| Compound | Case | Method | Remark | Result |
|---|---|---|---|---|
| α-PbO2-type TiO2 supercell (12 formula units) containing 2 In on the Ti sublattice and 1 oxygen vacancy | lowest arrangement found, stress-free, space group P1 | HSE06 on r²SCAN+rVV10 geometries | not checked against measurements; the α-PbO2-type cell's phonons weren't tested | calculated bandgap energy 4.26 eV |
| oxygen vacancy in amorphous In–Ga–Zn–O (In:Ga:Zn = 1:1:2) | 162-atom sample no. 1 | HISS | a learned potential made the glass; not checked against measurements; corrected for the glass's own relaxation | activation energy for long-range migration out of the deepest trap site, charge +2 1.57 eV |
| Si(100)-(2×1), with one OH and one H on each dimer, and every OH on the same side of the row | band of the Hf-Cl stretch of Cl bonded to Hf (2 modes per cell) at the reacting site after the step O-H* + HfCl4 → O-HfCl3* + HCl, 1.2 nm² cell | GGA-PBEsol | the product may have lower forms | intensity-weighted band center in the harmonic approximation 358 cm⁻¹ |
| pristine RuAl(110) | surface Ru atom (bonded to H, 6 Al and 4 Ru; 0.1 Å above the adsorbate-free surface's top heavy atom; one of 2 alike) beside adsorbed atomic H, coverage 1.00 per nm² | PBEsol ΔSCF on r²SCAN+rVV10 geometries | its lab check passed, but had no case like this | Ru 3d5/2 chemical shift referenced to the substrate's own Ru 3d5/2 line -0.05 eV |
| gaseous GaFI | name: fluoroiodogallium | ωB97X-D3(BJ) | - | Ga-F internuclear distance 1.765 Å; Ga-I internuclear distance 2.495 Å; bond angle ∠(F–Ga–I) 118 ° |
| α-quartz silica | (F_{O} + F_{i}) complex, charge -1, spin 1/2, about C1 symmetry, nucleus: F with 1 Si at 1.74 Å, part of the defect, 2.19 Å from the atom with the most spin | HSE | this charge is never the stable one | N↑ − N↓ in the atom's Voronoi cell 0.101 electrons; net s-electron spin within the atom's projector augmented-wave sphere 0.005 electrons; integrated p spin density inside the atomic PAW sphere 0.070 electrons |
| lone Sn adatom on a suspended h-BN sheet, one layer thick, with one SW defect | where it lands from below | r²SCAN+rVV10 | the atom heals the defect | Bader charge on the Sn atom 0.03 e; Hirshfeld spin moment of Sn 1.67 Bohr magnetons; total magnetisation 2 Bohr magnetons; shortest Sn–N interatomic distance 2.64 Å |
| amorphous mixed oxide of indium, gallium and zinc in the atomic proportions 2:2:1 | In atom (bonded to 6 O; 2.70 Å from the defect) at interstitial H (charge +1; as a hydroxyl; nearest metals Zn at 2.4 Å, Zn at 2.6 Å, In at 2.7 Å, In at 2.7 Å and In at 2.8 Å) | HSE06 on r²SCAN geometries | such values missed their lab check, which had only other elements; a learned potential made the glass | ¹¹⁵In quadrupolar coupling constant C_Q -159 MHz |
| gas-phase reaction SiH3Cl → SiH2 + HCl | - | transition-state theory on CCSD(T)//ωB97M-V with Lindemann falloff | the same calculation in ωB97M-V missed its lab check on main-group rates; the saddle lies below the separated products | log10 of the first-order rate constant in s⁻¹ at 300 °C under 100 Pa of N2 -14.8 |
| nitrided SiO2 on the 4H-SiC{0001} faces | C atom (bonded to 4 Si at 1.87 to 1.93 Å; 1.9 Å from the defect's centre; 1.3 Å into the 4H-SiC from the interface at the Si face (0001) of 4H-SiC) at a Si dangling bond (backed by three C) (charge 0; spin moment 1 μB; 0.7 Å into the 4H-SiC from the interface at the Si face (0001) of 4H-SiC) in a stack | PBEsol ΔSCF on HSE06 geometries | atoms' shifts narrowly missed their lab check; one small model of the interface; the mean of any spin-split line | C 1s XPS peak shift toward higher binding energy relative to the mean line inside defect-free 4H-SiC 0.27 eV |
| clean ruthenium (0001) surface | reaction Ru(chd)(CO)3 → Ru(chd)(CO)2* + CO* (Ru(chd)(CO)3 = tricarbonyl(1,3-cyclohexadiene)ruthenium), 1.01 nm² cell, gas at 10 Pa | transition-state theory on r²SCAN+rVV10 | this method missed its lab check on sticking probabilities | log10 of the site-normalized net reaction rate in s⁻¹ at 150 °C, with competing channels neglected 4.2; log10 of the site-normalized net reaction rate in s⁻¹ at 250 °C, with competing channels neglected 4.1; log10 of the site-normalized net reaction rate in s⁻¹ at 350 °C, with competing channels neglected 4.1; log10 of the site-normalized net reaction rate in s⁻¹ at 450 °C, with competing channels neglected 4.0 |
| In-Ga-O in the amorphous phase (In:Ga at. ratio 2:1) | In atom (bonded to 6 O; 2.86 Å from the defect) at interstitial H (charge +1; as a hydroxyl; nearest metals Ga at 2.5 Å, Ga at 2.6 Å, Ga at 2.6 Å, In at 2.8 Å and In at 2.9 Å) | r²SCAN | not checked against measurements; a learned potential made the glass; without the cell's charged background, about 0.2 eV higher per unit of positive charge; with the core hole its sign may differ | In 1s BE shift (initial state only) vs. mean In BE of the defect-free film 0.40 eV; defect-induced initial-state shift in the In 1s binding energy of the same atom -0.17 eV |